Crystal, Symmetry, Case, Functional, Remark, Result
the aqueous equilibrium [Co(H2O)6]²⁺ + C6H4NO2⁻ ⇌ [Co(C6H4NO2)(H2O)4]⁺ + 2 H2O, -, "ligand, in any protonation state: picolinate", r²SCAN-D4/SMD//B3LYP-D4 with 12 explicit outer waters, the same calculation in ωB97M-V/SMD missed its lab check; the method's mean absolute error on like measurements is 1.9 log units, log10 of the binding constant at 25 °C 11.3
interstitial H near the interface of Si3N4 on Si(001), -, "0.2 Å into the Si from interface 2, bonded to 1 N at charge +1, bonded to 1 Si at charge -1", TASK, one site in one model; one charge is only metastable; includes a wider rearrangement of the stack; the same calculation in HSE06 missed its lab check, transition level above valence band of Si (0/-1) -0.25 eV
zinc-blende carborundum, -, "Fe substitutional on Si, neutral, 1e20 defects/cm³, 300 K, relaxation-time approximation", HSE06 (partly with r²SCAN force constants) + T-matrix and Boltzmann transport, "the same calculation in r2SCAN missed its lab check; may not be converged in the phonon mesh; from a small supercell, whose images affect the defect strongly", phonon frequency (below which 50% of the heat is carried) 3.4 THz; phonon mean free path (below which 50% of the heat is carried) 1100 nm
pristine Mo(110), -, "reaction Mo(NtBu)2(NMe2)2 → Mo(NtBu)2(NMe2)* + NMe2* (Mo(NtBu)2(NMe2)2 = bis(tert-butylimido)bis(dimethylamido)molybdenum) at a full inhibitor layer of aniline (bound by aniline → C6H6N* + ½ H2; 2.6 per nm²), less one molecule per cell,, 1.54 nm² cell", r²SCAN+rVV10, "not checked against measurements; a product has no bond to the surface, and might desorb", reaction energy (from the separated reactants to the adsorbed products) -1.22 eV
MFM capacitor of tetragonal (P4mm) BaTiO3 (001) with its Ru-terminated RuAl(001) top and bottom electrodes shorted, -, "16 cation planes thick, ending in TiO2 below and BaO above, CsCl-type RuAl strained to fit the film, abrupt single-domain model, polarized away from the top interface, planes counted from the interface that the polarization points away from", r²SCAN+rVV10, not checked against measurements; the electrode is strained by up to 5.9%, out-of-plane polar cation-anion offset in cation plane 1 0.34 Å; out-of-plane polar cation-anion offset in cation plane 2 0.12 Å; out-of-plane polar cation-anion offset in cation plane 3 0.14 Å; out-of-plane polar cation-anion offset in cation plane 4 0.14 Å; out-of-plane polar cation-anion offset in cation plane 5 0.12 Å; out-of-plane polar cation-anion offset in cation plane 6 0.14 Å
isolated slab with 6 metal-atom layers built from bulk non-polar Pbcn HfO2 in the (100) orientation, -, "indexed on a 4.9 × 5.7 × 5.2 Å cell, at -1.5% biaxial strain, bare", r²SCAN+rVV10, not checked against measurements, polar displacement of the cations relative to the anions in the film's middle (in-plane magnitude) 0.023 Å; polar displacement of the cations relative to the anions in the film's middle (out-of-plane magnitude) 0.000 Å
cubic In4AsP3, P-43m, "C substitutional on P, an ordered alloy", DD-RSH-CAM, -, "distance from the C atom to its nearest neighbour, In (charge -1) 2.22 Å; displacement of the C atom from the lattice site (charge -1) 0.01 Å"
RuO(MeCp) adsorbed on Ru(0001), -, -, optB88-vdW//rev-vdW-DF2, the same calculation in rev-vdW-DF2 missed its lab check, "formation energy (against Ru(s), CH4(g), H2O(g) and H2(g)) 5.21 eV"